* YCoSn [Pnma], double counting: fixed, bands: r2scan, kelvin: 600: r2SCAN+DMFT at 600 K with a fixed double counting (remark: with mostly assumed scattering) paramagnetic-state electron thermal conductivity at 600 K from dynamical mean-field theory 10.0 W/m·K
* ScFe [Pm-3m], u: 6.2, double counting: fixed, bands: r2scan, kelvin: 600: r2SCAN+DMFT at 600 K with U = 6.2 eV and a fixed double counting (remark: with mostly assumed scattering) paramagnetic-state electron thermal conductivity at 600 K from dynamical mean-field theory 37.4 W/m·K
* NiCoO2 [P21/m], double counting: following, bands: r2scan, kelvin: 600: r2SCAN+DMFT at 600 K (remark: with mostly assumed scattering) paramagnetic-state electron thermal conductivity at 600 K from dynamical mean-field theory 6.2 W/m·K
* Sc4Co2Cd2In3 [P2/m, monoclinic]: r2SCAN+DMFT at 600 K with a fixed double counting (remark: with mostly assumed scattering) paramagnetic-state electron thermal conductivity at 600 K from dynamical mean-field theory 32.4 W/m·K
* Co8Pt [I4/mmm, tetragonal]: r2SCAN+DMFT at 600 K with a fixed double counting (remark: with mostly assumed scattering) paramagnetic-state electron thermal conductivity at 600 K from dynamical mean-field theory 56.3 W/m·K
* MnFeSi4 [P4/mmm]: r2SCAN+DMFT at 600 K with a fixed double counting (remark: with mostly assumed scattering) paramagnetic-state electron thermal conductivity at 600 K from dynamical mean-field theory 11.7 W/m·K
* TiIr3O8 [Immm, orthorhombic], double counting: following, bands: r2scan, kelvin: 600: r2SCAN+DMFT at 600 K (remark: with mostly assumed scattering) paramagnetic-state electron thermal conductivity at 600 K from dynamical mean-field theory 7.7 W/m·K
* ErCoGe [P-62m, hexagonal], j: 1.0, double counting: fixed, bands: r2scan, kelvin: 600: r2SCAN+DMFT at 600 K with J = 1 eV and a fixed double counting (remark: with mostly assumed scattering) paramagnetic-state electron thermal conductivity at 600 K from dynamical mean-field theory 9.2 W/m·K
* RuVO4 [Pc, monoclinic], double counting: fixed, bands: r2scan, kelvin: 600: r2SCAN+DMFT at 600 K with a fixed double counting (remark: with mostly assumed scattering) paramagnetic-state electron thermal conductivity at 600 K from dynamical mean-field theory 4.0 W/m·K
* LuCoGe [P-62m, hexagonal], double counting: fixed, bands: r2scan, kelvin: 600: r2SCAN+DMFT at 600 K with a fixed double counting (remark: with mostly assumed scattering) paramagnetic-state electron thermal conductivity at 600 K from dynamical mean-field theory 13.2 W/m·K
* Ca2CuN2 [I4/mmm, tetragonal], double counting: fixed, bands: r2scan, kelvin: 600: r2SCAN+DMFT at 600 K with a fixed double counting (remark: with mostly assumed scattering) paramagnetic-state electron thermal conductivity at 600 K from dynamical mean-field theory 12.7 W/m·K